Crystal	Symmetry	System	Functional	Remark	Result
Cu3SbS4	#215	-	PET-OMAD-S (machine-learned potential)	-	lowest optical phonon at the zone centre (negative if imaginary) 65.67 cm⁻¹
BiSbTe2Br2	#6	-	optB88-vdW	-	hole mass (harmonic mean over directions) 0.965 m_e; shear modulus (Hill average) 13.25 GPa; Young's modulus (Hill average) 33.58 GPa; Poisson's ratio (Hill average) 0.267
WPtAg	#129	biaxial ε_∥ = +2.4%, (001) plane	r²SCAN	-	lattice constant a 2.855 Å; lattice constant c 12.06 Å; density 16.45 g/cm³; mean distance to the nearest neighbour 2.760 Å; shortest distance from Pt to its first shell of neighbours 2.712 Å; longest distance from Pt to its first shell of neighbours 2.921 Å
NaSe	#160	cell parameters taken from NaS	HSEsol	-	computed smallest direct gap 1.224 eV
Ba2NF	#166	biaxial ε_∥ = +0.8%, (0001) plane	optB88-vdW	-	energy relative to the unstrained cell 0.762 meV/atom; mean in-plane stress, positive in tension 0.757 GPa
ordered Si1.5Sn0.5O3	#166	-	v2-sregTM	-	computed smallest direct gap 1.480 eV
ZrTiSe4	P2/m	+3% biaxial strain in the (100) plane, other dimensions held	HSE06+D3(BJ)	doubtful	computed band gap 0.35 eV
InGaPSb	#160	uniaxial strain ε = +3.6% along [0001]	PBEsol	-	volume 27.5 Å³/atom
MnMoAl	#129	-	PBEsol	without LO-TO splitting	highest zone-center phonon frequency 355 cm-1
Cs5AuO2Se	#123	-	HSE06	-	lowest optical phonon at the zone centre (negative if imaginary) 26.97 cm⁻¹
PdZnIn4	#123	-	PBEsol	without LO-TO splitting	highest zone-center phonon frequency 172 cm-1
YCuS2	#10	-	M05	-	computed band gap 3.00 eV